{"formula": "N diffusion toward the bulk at the Mo(100) surface", "case": "1.3 N atoms/nm², from its most stable site on the surface to that up to 2.15 Å deep", "xc": "BEEF-vdW + harmonic transition-state theory on rescaled rev-vdW-DF2 geometries and vibrations", "remark": "the same calculation in rev-vdW-DF2 missed its lab check; run without spin, though it may be magnetic", "log₁₀ k (T = 200 °C, k in s⁻¹)": -28.5, "log₁₀ k (T = 300 °C, k in s⁻¹)": -21.3, "log₁₀ k (T = 400 °C, k in s⁻¹)": -16.2}
{"formula": "(111) surface of silicon with every outermost atom terminated by a single bromine atom", "case": "etch step (*Si)3SiBr + NH3(g) → (*Si)3Si(NH2) + HBr(g) (NH3 replacing Br), 1.15 nm² cell", "xc": "RPBE//r2SCAN+rVV10", "remark": "not checked against measurements", "adsorption energy E_ads before reaction (negative = exothermic) [eV]": 0.03, "relative energy of the separated products (separated reactants = 0) [eV]": 0.28, "reaction energy from separated reactants to adsorbed products [eV]": 0.31, "energy required to desorb the volatile reaction product [eV]": -0.03}
{"formula": "amorphous oxide with a metal composition of In:Ga:Zn = 1:1:4", "case": "O atom (neighbours Zn at 1.96 Å (which has 4 O), Zn at 1.99 Å (3 O), In at 2.11 Å (5 O), In at 2.46 Å (6 O); 3.05 Å from the defect) at interstitial H (charge -1; as H on metal; nearest metals Zn at 1.6 Å, Zn at 1.7 Å, Ga at 3.0 Å, Ga at 3.1 Å and Zn at 3.6 Å)", "xc": "LAK on r2SCAN geometries", "remark": "such values missed their lab check; a learned potential made the glass; usually not the lowest form at this charge", "¹⁷O quadrupole coupling constant (C_Q) [MHz]": 1.70, "asymmetry ηQ of the quadrupole coupling tensor": 0.72}
{"formula": "bare θ-TaN(0001), ending in Ta", "case": "C atom (in C5HF6O2; bonded to H and 2 C, and to 2 Ta of the surface) of reacted hexafluoroacetylacetone (enol) (split into C5HF6O2 (on Ta) and H (on Ta)), coverage 1.12 per nm²", "xc": "RPBE ΔSCF on r2SCAN+rVV10 geometries", "remark": "its lab check passed, but had no case like this; the surface is metastable, as it has a lower form; other products may be lower", "BE(C 1s) relative to the Fermi edge with single-line experimental calibration [eV]": 284.70}
{"formula": "bare (110) face of GaAs", "case": "N atom (bonded to H and 2 C, and to Ga of the surface) of intact adsorbed HNMe2, coverage 0.74 per nm²", "xc": "r2SCAN on r2SCAN+rVV10 geometries", "initial-state Bader charge of N (no core hole) [e]": -1.22, "Bader charge on core-ionised N, counting the hole's positive charge [e]": -1.22, "Bader electrons gained by the adsorbate upon core-hole creation (overestimates the charge transfer)": 0.27}
{"formula": "vacuum-separated HfO₂ (101) slab containing 8 cation planes and constructed from the non-centrosymmetric orthorhombic structure (space group Pca2_1)", "case": "polar axis c, with 1 × (O added as a peroxide) on each face per 36 Å² cell", "xc": "r2SCAN+rVV10", "remark": "not checked against measurements; includes the effect of the field from its faces' net charge; the bare film is only metastable; it may have no barrier to the lower form; only metastable", "E_ads per O bound as peroxide (vs. bare film + O₂, negative if favorable) [eV]": -0.426}
{"formula": "zinc-blende ZnSe", "sg": "F4̄3m, No. 216", "case": "Au_Zn defect, charge -1, atom: Zn with 4 Se at 2.41 to 2.47 Å, 4.0 Å from the defect", "xc": "PBEsol ΔSCF on r2SCAN geometries", "remark": "such values missed their lab check, which had only other elements", "ΔEB(Zn 2p) relative to the perfect crystal [eV]": -0.40}
{"formula": "amorphous InGaZnO4 (cooled at 3 K/ps)", "case": "O atom (neighbours Ga at 1.87 Å (which has 4 O), Ga at 1.88 Å (4 O), In at 2.21 Å (5 O)), defect-free, quenched sample 6, 1 eV broadening, energy scale calibrated to ZnO's measured peak", "xc": "LAK with a full core hole on r2SCAN geometries", "remark": "such values missed their lab check; a learned potential made the glass", "rising-edge energy at 0.25 Mb in the O K-edge absorption spectrum [eV]": 532.23, "E_centroid (O K-edge XAS, 528–548 eV) [eV]": 538.54, "energy of the 1st of 3 peaks in the oxygen K-edge X-ray absorption spectrum [eV]": 533.9, "O K-edge XAS peak position (peak 2 of 3) [eV]": 535.7, "O K-edge XANES peak position (peak 3 of 3) [eV]": 538.7}
{"formula": "amorphous In-Zn oxide (In:Zn = 2:1)", "case": "O atom (bonded to 2 In and 2 Zn; 3.09 Å from the defect) at an O vacancy holding two H (charge 0; as two H on metals; the missing O was bonded to 1 In and 2 Zn; nearest metals Zn at 2.0 Å, In at 2.1 Å, Zn at 2.3 Å, In at 3.4 Å and In at 3.4 Å)", "xc": "DFT (r2SCAN)", "remark": "not checked against measurements; a learned potential made the glass; with the core hole its sign may differ", "initial-state ΔBE(O 1s) vs. the O mean in the defect-free film [eV]": 0.04, "defect-induced initial-state shift in the O 1s binding energy of the same atom [eV]": -0.10}
{"formula": "ferroelectric orthorhombic (Pca2_1) Hf₀.₅Zr₀.₅O₂(111) sandwiched between short-circuited Pt(111) electrodes", "case": "6 cation planes thick, ordered alloy, fcc Pt strained to fit the film, abrupt single-domain model, polarization counted from cubic fluorite, polarized from bottom to top, with one O vacancy just above cation plane 4 from the bottom (by its place in the cubic fluorite), on a site that is fourfold in the bulk, one per 45 Å², neutral cell, planes counted from the interface that the polarization points away from", "xc": "r2SCAN+rVV10", "remark": "not checked against measurements; an electrode reconstructed", "out-of-plane polar offset Δz(cation–anion) at cation plane 1 [Å]": 0.03, "out-of-plane polar offset Δz(cation–anion) at cation plane 2 [Å]": 0.09, "out-of-plane polar offset Δz(cation–anion) at cation plane 3 [Å]": 0.10, "out-of-plane polar offset Δz(cation–anion) at cation plane 4 [Å]": 0.10, "out-of-plane polar offset Δz(cation–anion) at cation plane 5 [Å]": 0.34, "out-of-plane polar offset Δz(cation–anion) at cation plane 6 [Å]": 0.40}
{"formula": "reaction N2H4* → 2 NH2* on Ru(0001) precovered with 3.1 Me-amd per nm²", "case": "1.59 nm² cell, Me-amd: N,N'-dimethylacetamidinate", "xc": "r2SCAN+rVV10//rev-vdW-DF2", "remark": "the same calculation in rev-vdW-DF2 missed its lab check on clean surfaces' barriers; any barrier to entering the layer is left out", "energy of the activated complex relative to the reactant in the gas phase [eV]": -0.34}
{"formula": "TMGa adsorbed on the clean Nb(110) surface", "case": "coverage 0.81 per nm², reacted: split into GaCH3 (on Nb) and 2 × CH3 (on Nb), 2 Ga-C bonds opened", "xc": "rev-vdW-DF2", "remark": "the same calculation in r2SCAN+rVV10 missed its lab check; other products may be lower", "reactive chemisorption energy, gas-phase reference (negative = exothermic) [eV]": -3.20}